* Cs3Ag3AsP (R3m): PET-OMat-S+D3(BJ) (machine-learned potential) S-wave velocity of the polycrystalline material 1.039 km/s, θ_D^el 110.0 K